First-principles data

At the LDA level, tetragonal ordered Ge0.25Si0.75 (P-4m2, tetragonal) (+2.4% uniaxial strain along [100]) shows a calculated lowest direct bandgap of 0.189 eV.

At the TPSSh level, Li2LaBiTe4 (P2/m) shows a calculated lowest direct bandgap of 1.942 eV.

As measured, AgAlTe2 (chalcopyrite, I-42d) has a band gap of 2.2 eV. According to MS2, AgAlTe2 (P-4m2) has a calculated lowest direct bandgap of 0.978 eV.

At the HSE06 level, trigonal Ti2Sn2PtS10 (P-3m1, trigonal) (on the lattice of Zr2Sn2PtS10) shows a calculated lowest direct bandgap of 1.071 eV.

At the DD-RSH-CAM level, rhombohedral Zn2Ga3AlO8 (R-3m, rhombohedral) (+3% biaxial strain in the (0001) plane) shows a calculated lowest direct bandgap of 5.925 eV.

According to revTPSS, Na2MgHgF6 (R3) (-0.5% uniaxial strain along [1-100]) has a calculated lowest direct bandgap of 3.262 eV.

At the r2SCAN0 level, YScO3 (Imma) (at 5 GPa) shows a calculated lowest direct bandgap of 6.493 eV.

At the HSE06 level, monoclinic CaZrSi2O7 (C2, monoclinic) shows a calculated lowest direct bandgap of 6.606 eV.